MnRu4Al5 [P4/mmm] by DFT (r2SCAN) -> minimum ruthenium–aluminum bond distance d$_{min}$ 2.50 Å, minimum manganese–aluminum bond distance d$_{min}$ 2.67 Å